PBEsol run on hydroxylated (-111)-oriented monoclinic ZrO2 surface with 4.5 × 10¹⁴ bridging OH/cm², band of the Zr-O stretch of O bonded to Hf and Zr (mixed with the symmetric Hf-O stretch of O bonded to Hf and Zr; the higher in wavenumber of 2 such; one mode per cell) at the reacting site after the step O-H* + O-HfCl3* → (O)2HfCl2* + HCl (earlier: HfCl4 binds at O-H and loses Cl as HCl), 1.3 nm² cell (remark: not checked against measurements; the product may have lower forms) finished: infrared intensity (per cell, field normal to the surface) = 140 km/mol
optB88-vdW//rev-vdW-DF2 run on N(CH3)2 overlayer on the Al/Cu-terminated θ-CuAl2(101) surface, 1.41 nm² cell (remark: not checked against measurements) finished: mean formation energy per adsorbate (0.7 per nm², against CH4(g), NH3(g) and H2(g)) = 0.70 eV, mean formation energy per adsorbate (1.4 per nm², against CH4(g), NH3(g) and H2(g)) = 0.72 eV, mean formation energy per adsorbate (2.1 per nm², against CH4(g), NH3(g) and H2(g)) = 0.77 eV, mean formation energy per adsorbate (2.8 per nm², against CH4(g), NH3(g) and H2(g)) = 0.80 eV, mean formation energy per adsorbate (3.6 per nm², against CH4(g), NH3(g) and H2(g)) = 0.88 eV, mean formation energy per adsorbate (4.3 per nm², against CH4(g), NH3(g) and H2(g)) = 0.95 eV
rev-vdW-DF2 run on HCOOH on Pt(111) finished: shortest bond from adsorbate O to surface Pt = 2.21 Å, longest O-C bond length within the adsorbate = 1.30 Å, C-H bond length within the adsorbate = 1.10 Å, O-H bond length within the adsorbate = 1.02 Å
optB88-vdW on rev-vdW-DF2 geometries run on bare Ir(111), ordered monolayer of the sulfonic acid C8H18O3S (R-SO3H → RSO3* + ½ H2, R = octyl), 4.49 molecules per nm², 2 per cell (remark: not checked against measurements; noisy by about 0.05 eV) finished: work function of the uncoated surface = 5.77 eV
TASK run on substitutional antimony on the silicon site in the vicinity of the polar-face 4H-SiC/SiO2 interface, 1.3 Å into the 4H-SiC from interface 2, the C face, (000-1), of 4H-SiC against SiO2, at a site bonded to 4 C (remark: one site in one model; shallow levels aren't counted; includes a wider rearrangement of the stack) finished: stable charge with the Fermi level at the VBM of 4H-SiC = 1 e, stable charge with the Fermi level at the CBM of 4H-SiC = -1 e
r2SCAN on r2SCAN+rVV10 geometries run on freestanding (210) film of orthorhombic TiO2 (brookite, space group Pbca) with a thickness of 4 cation layers, indexed on a 9.2 × 5.4 × 5.1 Å cell, with 7 H2O taken up on each face per 73 Å² cell (remark: not checked against measurements; these methods wrongly put other TiO2 phases below rutile) finished: energy relative to the bulk rutile (P42/mnm) phase and free H2O at 0 K = -187.4 meV per cation, energy of the crystal that it was cut from relative to the bulk rutile (P42/mnm) phase = -28.7 meV per cation
HSE06 ΔSCF on r2SCAN+rVV10 geometries run on Ge(100)(2×1) with 0.5 ML OH and 0.5 ML H paired on each dimer, with OH confined to one side of the row, C atom (in C8H24N4Ta; bonded to 3 H and N; one of 8 alike) of the adsorbed product of the step O-H* + Ta(NMe2)5 → O-Ta(NMe2)4* + HNMe2, coverage 0.78 per nm² (remark: not checked against measurements; the product may have lower forms) finished: core-level C 1s binding-energy shift (relative to C bonded to 3 H and N in gaseous Ta(NMe2)5) = -0.46 eV
r2SCAN run on α-alumina (R-3c), aluminum-site carbon (C_Al), net spin 1 μB at charge -2 and 2 μB at charge -3 (remark: one charge is never the lowest (negative U); the spin is unsure; this method missed its lab check) finished: transition level above valence band (-2/-3) = 5.13 eV, transition level below conduction band (-2/-3) = 2.02 eV
r2SCAN ΔSCF on r2SCAN+rVV10 geometries run on bare Si0.5Ge0.5(100), with buckled dimers (p(2×2)), Cl atom (bonded to Al, and to Si of the surface) of intact adsorbed AlCl3, coverage 0.82 per nm² (remark: its lab check passed, but had no case like this; one random arrangement of the alloy) finished: core-level Cl 2p3/2 binding energy (from the vacuum level of the adsorbate-free surface, calibrated to one measured line) = 204.64 eV
rev-vdW-DF2//r2SCAN+rVV10 run on hydroxylated monoclinic HfO2(-111), with 2.3 terminal OH and 2.3 bridging OH per nm², reaction O-H* + MgCp2 → O-Mg(C5H5)* + CpH (first ligand exchange), 1.31 nm² cell (remark: not checked against measurements; other bonds change too) finished: reaction energy (from the separated reactants to the separated products) = -1.21 eV, reaction energy (from the separated reactants to the adsorbed products, before desorption) = -1.80 eV, desorption energy of the gaseous product = 0.59 eV
r2SCAN+rVV10 run on antipolar orthorhombic (Pbca) HfO2 with Sc on 6.25% of the cation sites and W on 3.12% of the cation sites, stress-free, one quasi-random Hf29Sc2WO64 cell finished: effective coordination number of Sc = 6.8, mean bond length of Sc = 2.163 Å, effective coordination number of Hf = 6.8, mean bond length of Hf = 2.131 Å, effective coordination number of W = 6.6, mean bond length of W = 1.983 Å
transition-state theory on r2SCAN+rVV10 run on Si(111) with a monolayer of Br (one on each outermost Si atom), etch step (*Si)3SiBr + HF(g) → (*Si)2SiBrF + *SiH (HF breaking the Si-Si back bond), 1.15 nm² cell (remark: this method missed its lab check on barriers; a higher saddle may lie on the way; other bonds change too) finished: log10 of the rate of crossing the barrier in s⁻¹ (from the gas at 1 Torr, per free site, 25 °C) = -36.5, log10 of the rate of crossing the barrier in s⁻¹ (from the gas at 1 Torr, per free site, 250 °C) = -19.7, log10 of the rate of crossing the barrier in s⁻¹ (from the gas at 1 Torr, per free site, 600 °C) = -10.6, log10 of the rate constant of crossing the barrier in s⁻¹ (from the adsorbed state, 25 °C) = -31.1, log10 of the rate constant of crossing the barrier in s⁻¹ (from the adsorbed state, 250 °C) = -13.1
r2SCAN+rVV10//rev-vdW-DF2 run on Al(N(CH3)2)Cp adsorbed on Al/Cu-terminated η2-CuAl(001) (axes b < c < a) (remark: the same calculation in rev-vdW-DF2 missed its lab check) finished: formation energy (against Al(s), CH4(g), NH3(g) and H2(g)) = 6.51 eV
r2SCAN-D4/SMD//B3LYP-D4 run on the aqueous oxidation of the In-As bond of In(OH)2(H2O)-AsH2 (a cluster model of InAs) by H2O2, no further explicit waters, etchant at 1 mol/L, multistep oxidation (remark: this method missed its lab check; the change with temperature is unreliable; B3LYP-D4 and ωB97M-V disagree, so the saddle may be misplaced; the metal has fewer neighbors than in many solids, so may react far more easily than its film; the metal may hold too few waters; ωB97M-V's barriers on metals are below measured ones) finished: log10 of the Eyring rate per bond in s⁻¹ (80 °C, 1 mol/L of etchant) = 2.3
r2SCAN with HSE06 band edges run on Si2CN4 (silicon carbodiimide nitride) (Aea2), silicon-site manganese (Mn_Si), with the pure elements as reservoirs (remark: not checked against measurements) finished: formation energy with Fermi level in mid gap = 2.98 eV, most stable charge with Fermi level in mid gap = -1 e
r2SCAN with HSE06 band edges run on luzonite Ga0.75Al0.25As, arsenic-site germanium (Ge_As), an ordered alloy, with the pure elements as reservoirs (remark: not checked against measurements) finished: formation energy with Fermi level in mid gap = 1.18 eV, most stable charge with Fermi level in mid gap = -1 e
TASK run on an O vacancy near the interface of orthorhombic Hf0.5Zr0.5O2(100) on amorphous Al2O3, 2.9 Å into the amorphous Al2O3 from interface 2, at a site bonded to 3 Al (remark: one site in one model; shallow levels aren't counted; a lower structure may be missing) finished: stable charge with the Fermi level at the VBM of orthorhombic Hf0.5Zr0.5O2 = 2 e, stable charge with the Fermi level at the CBM of orthorhombic Hf0.5Zr0.5O2 = 0.00 e
HSE06 run on rutile germanium dioxide (P4_2/mnm), germanium-site osmium (Os_Ge), charge 0, spin 1, about D2h symmetry, nucleus: Ge with 6 O at 1.86 to 1.91 Å, 3.46 Å from the atom with the most spin, mean of 4 alike (remark: the isotropic part lacks core polarization) finished: principal ⁷³Ge hyperfine value (smallest in size) = -3.04 MHz, principal ⁷³Ge hyperfine value (middle in size) = -3.05 MHz, principal ⁷³Ge hyperfine value (largest in size) = -3.68 MHz
RPBE on rescaled rev-vdW-DF2 geometries run on substitutional Rh on one Si site 0.4 Å below the Si-terminated ZrSi2(021) surface, axes c < a < b, Rh relaxes off the site (remark: the same calculation in rev-vdW-DF2 missed its lab check on pure metals) finished: substitution energy (Rh taken from solid Rh, Si returned to solid Si) = -1.27 eV, segregation energy (from the like site 5.3 Å deep, negative if this site is favored) = -1.50 eV
HSE06 on r2SCAN geometries run on amorphous Ga-Zn oxide (Ga:Zn = 5:1), O atom (bonded to 2 Ga; to 3 Ga without the defect; 1.48 Å from the defect) at interstitial H (charge -1; as a hydroxyl; nearest metals Ga at 2.4 Å, Zn at 2.5 Å, Zn at 2.5 Å, Ga at 2.6 Å and Ga at 2.7 Å) (remark: such values missed their lab check; a learned potential made the glass; metals trap two of the electrons; includes a lasting rearrangement of the glass) finished: quadrupole coupling C_Q of ¹⁷O = -4.87 MHz
r2SCAN on HSE06 geometries run on 4H-silicon carbide, oxygen–titanium defect pair (O_i–Ti_Si), 4H polytype, charge -1, spin 1/2, on the quasi-cubic site of Si, about Cs symmetry, nucleus: Ti with 1 O at 1.95 Å and 4 C at 2.03 to 2.08 Å, part of the defect and with the most spin (remark: this charge is never the stable one; sensitive to the k-mesh) finished: net spin on the atom (in its Voronoi cell) = 0.405 electrons
HSE06 run on wurtzite AlN (P63mc), Zn on Al's site, charge +1, spin 1, about Cs symmetry, nucleus: Zn with 4 N at 1.92 to 2.15 Å, part of the defect, 2.12 Å from the atom with the most spin (remark: the isotropic part lacks core polarization) finished: principal ⁶⁷Zn hyperfine value (smallest in size) = -65.8 MHz, principal ⁶⁷Zn hyperfine value (middle in size) = -67.6 MHz, principal ⁶⁷Zn hyperfine value (largest in size) = -73.2 MHz
r2SCAN run on a-Ga2O3, Ga atom (bonded to 5 O; 3.67 Å from the defect) at an O vacancy (charge 0; the missing O was bonded to 2 Ga; nearest metals Ga at 1.4 Å, Ga at 1.6 Å, Ga at 2.7 Å, Ga at 3.6 Å and Ga at 3.6 Å) (remark: not checked against measurements; a learned potential made the glass; with the core hole its sign may differ) finished: initial-state Ga 1s binding-energy shift (relative to its element's mean in the defect-free film) = 0.04 eV, initial-state Ga 1s binding-energy shift (relative to the same atom without the defect) = 0.03 eV
rev-vdW-DF2 run on clean W(110), band of the umbrella of CH3 bonded to C (one mode per cell) at the reacting site after the step EtSH → SEt* + H* (EtSH dissociates at a bond to H), 1.1 nm² cell (remark: such values missed their lab check in r2SCAN+rVV10; the product may have lower forms) finished: harmonic wavenumber = 1355 cm-1
PBEsol on rescaled r2SCAN geometries run on WN (tungsten mononitride) (Pm-3m), helium interstitial defect (He_i), under 1 bar of He, if no compound forms (remark: not checked against measurements) finished: log10 of the solubility in He atoms per host atom (100 °C) = -26.8, log10 of the solubility in He atoms per host atom (400 °C) = -18.1, log10 of the solubility in He atoms per host atom (800 °C) = -14.1
HSE06 run on beta-silicon nitride (P6_3/m), hafnium–hafnium defect pair (Hf_Si–Hf_Si), charge -1, spin 1/2, about C1 symmetry, nucleus: Si with 4 N at 1.68 to 1.74 Å, 3.24 Å from the atom with the most spin (remark: the isotropic part lacks core polarization) finished: isotropic ²⁹Si hyperfine coupling a = -6.39 MHz, axial ²⁹Si hyperfine coupling b (A∥ = a + 2b) = -0.55 MHz
HSE06 on r2SCAN geometries run on amorphous In-Zn-O with In:Zn = 5:1, O atom (bonded to 3 In and 1 Zn at 2.09 to 2.14 Å), defect-free, quenched sample 3 (remark: such values missed their lab check; a learned potential made the glass) finished: quadrupole coupling C_Q of ¹⁷O = 1.85 MHz
TASK run on H-decorated B_Si near the (001) Si–Si4O5N2 interface, 1.1 Å into the Si from interface 1 (remark: one site in one model; one charge is only metastable; the same calculation in HSE06 missed its lab check) finished: transition level above valence band of Si (+2/0) = -0.75 eV
r2SCAN + transition-state theory run on interstitial hydrogen in amorphous indium silicon oxide (In:Si = 14:1), 152-atom sample no. 5 (remark: a learned potential made the glass; not checked against measurements) finished: ratio of the proton's diffusivity to the deuteron's (at 100 °C) = 1.3, ratio of the proton's diffusivity to the deuteron's (at 200 °C) = 1.3, ratio of the proton's diffusivity to the deuteron's (at 300 °C) = 1.3, ratio of the proton's diffusivity to the deuteron's (at 400 °C) = 1.3
transition-state theory on HSE06-D3(BJ)//r2SCAN+rVV10 run on α-cristobalite SiO2(101) with 4.9 single silanols per nm², reaction O-H* + ReF6 → O-ReF5* + HF (first ligand exchange), 1.63 nm² cell (remark: r2SCAN+rVV10 missed its lab check on barriers) finished: log10 of the rate of crossing the barrier in s⁻¹ (from the gas at 1 Torr, per free site, 100 °C) = -4.2, log10 of the rate of crossing the barrier in s⁻¹ (from the gas at 1 Torr, per free site, 200 °C) = -3.4, log10 of the rate of crossing the barrier in s⁻¹ (from the gas at 1 Torr, per free site, 300 °C) = -2.8, log10 of the rate of crossing the barrier in s⁻¹ (from the gas at 1 Torr, per free site, 400 °C) = -2.4, log10 of the rate constant of crossing the barrier in s⁻¹ (from the adsorbed state, 100 °C) = 2.9, log10 of the rate constant of crossing the barrier in s⁻¹ (from the adsorbed state, 200 °C) = 4.5
RPBE//rev-vdW-DF2 run on dissociation of adsorbed HCHO into HCO* and H* on Al-terminated ZrAl3(110) (D0₂₃ structure) finished: activation barrier from the adsorbed reactant = 1.26 eV, energy of the transition state relative to the gas-phase reactant = -0.08 eV
HSE06 on r2SCAN geometries run on amorphous In-Ga oxide (In:Ga = 1:1), O atom (bonded to 2 In and 2 Ga; 3.98 Å from the defect) at interstitial H (charge -1; as a hydroxyl; nearest metals Ga at 2.3 Å, In at 2.6 Å, In at 2.7 Å, Ga at 2.7 Å and Ga at 2.7 Å) (remark: such values missed their lab check; a learned potential made the glass; metals trap two of the electrons, and in HSE06 such forms are almost never as stable as charge +1; includes a lasting rearrangement of the glass) finished: quadrupole coupling C_Q of ¹⁷O = -1.91 MHz